{"compound": "ZrIr3/ZnO(10-10) Schottky junction", "method": "r2SCAN", "areal energy density of the interface [J m⁻²]": 0.43}
{"compound": "LaNi3/InGaAs2(110) Schottky junction", "method": "r2SCAN", "areal energy density of the interface [J m⁻²]": -1.59}
{"compound": "Zr5Ge3 on Si(110)", "method": "r2SCAN", "areal energy density of the interface [J m⁻²]": 0.36}
{"compound": "TiSi/Si(110) Schottky junction, with segregated Ga", "method": "r2SCAN", "areal energy density of the interface [J m⁻²]": 1.25}